## Sn3Pd4Ca2As (space group P-4m2, #115)
r²SCAN results
mean atoms-in-molecules (AIM) basin volume for Ca: 15.1 Å³
mean atoms-in-molecules (AIM) basin volume for Pd: 23.3 Å³
mean atoms-in-molecules (AIM) basin volume for Sn: 23.7 Å³
mean atoms-in-molecules (AIM) basin volume for As: 23.0 Å³

## Y7OsBr12 (space group R-3), 189Os Mössbauer spectrum
r2SCAN+rVV10 results
Os Mössbauer isomer shift with respect to the ¹⁸⁹Ir source: -2.99 mm/s

## tin monophosphide (space group P-3m1, #164)
r2SCAN+rVV10 results
volume: 24.9 Å³/atom

## NbCo4Ga3 (space group R-3m)
r²SCAN results
dNN(Co–Ga): 2.49 Å
dNN(Nb–Co): 2.52 Å